DFT results

Q: What does PBEsol+DMFT give for HfNb3Co8Ru4 (#221)?
A: The calculated E_gap is 0.00 eV.

Task: estimate the hybrid DFT (HSE06) result for Pb4CdS3Se2 (#160) (+1.5% biaxial strain in the (11-20) plane).
Answer: calculated E_gap 0.99 eV

Q: What does HSEsol give for Ga2Bi2Se5 (#164)?
A: The calculated E_gap is 0.00 eV.

Task: estimate the SCAN result for AgMnS2 (#160).
Answer: calculated E_gap 0.00 eV

Task: estimate the hybrid DFT (HSE06) result for CaLiSb2 (#139) (on the lattice of CaMgSb2).
Answer: calculated E_gap 0.00 eV

Task: estimate the hybrid DFT (HSE06) result for CdMnSi (#129) (remark: not the ground state).
Answer: calculated E_gap 0.00 eV

Q: What does DFT (r2SCAN) give for Au4Ag2Cd3 (#12) (-2.4% biaxial strain in the (010) plane)?
A: The calculated E_gap is 0.00 eV.

Q: What does revM06 give for CaSnZn2O4 (#25)?
A: The calculated E_gap is 3.73 eV.

Q: What does DFT (LDA) give for ScPS4 (scandium thiophosphate) (#2) (-2.25% biaxial strain in the (001) plane)?
A: The calculated E_gap is 1.58 eV.

Task: estimate the DD-r2SCANH result for Sc2O3 (scandium oxide) (#61) (+3.6% biaxial strain in the (100) plane).
Answer: calculated E_gap 6.48 eV
When unstrained Sc2O3 (cubic, Ia-3) is measured, the band gap is 6.0 eV.

Q: What does PBEsol+DMFT give for La2YMn4Sn4 (Immm) (remark: not the ground state)?
A: The calculated E_gap is 0.00 eV.

Q: What does rVV10 give for C5H16N2O10P2 (#2) (at 1 GPa)?
A: The calculated E_gap is 4.30 eV.

Task: estimate the DFT (r2SCAN) result for CoAg4Al3 (#6) (on the lattice of CoAg4Cu3).
Answer: calculated E_gap 0.00 eV

Q: What does HSE06+D3 give for CS2 (carbon disulfide) (#136)?
A: The calculated E_gap is 4.07 eV.

Task: estimate the B3LYP result for Ce2HfO6 (#164) (-1% uniaxial strain along [0001]).
Answer: calculated E_gap 3.43 eV

Q: What does GW (G0W0 from r2SCAN) give for a freestanding sheet of GaB3N2P2 (+2% uniaxial strain in its plane, at right angles to a shortest lattice vector, other dimensions held)?
A: The calculated E_gap is 3.32 eV.

Q: What does DFT (r2SCAN) give for C6H10O6 (#5) (at 4 GPa)?
A: The calculated E_gap is 4.55 eV.

Q: What does hybrid DFT (HSE06) give for PbZrO3 (lead zirconate) (#148) (+1.5% uniaxial strain along [0001], other dimensions held) (remark: doubtful: it relaxed to a cell whose proportions differ from the given one's by over 8%)?
A: The calculated E_gap is 4.03 eV.

Q: What does hybrid DFT (HSE06) give for Na2MoF6 (#162) (+1.5% biaxial strain in the (10-10) plane)?
A: The calculated E_gap is 2.27 eV.

Q: What does hybrid DFT (HSE06) give for LuVN2 (#194)?
A: The calculated E_gap is 0.44 eV.

Task: estimate the r2SCAN+D3(BJ) result for HfZr2S3Se3 (#8) (-0.8% biaxial strain in the (001) plane).
Answer: calculated E_gap 0.82 eV

Q: What does DFT (r2SCAN) give for MgPt4PdSb (#123)?
A: The calculated E_gap is 0.00 eV.

Q: What does LAK give for TiTaRu2Ga4 (#99)?
A: The calculated E_gap is 0.00 eV.

Q: What does hybrid DFT (HSE06) give for Li4Tl2Al2Se3S5 (P1)?
A: The calculated E_gap is 2.72 eV.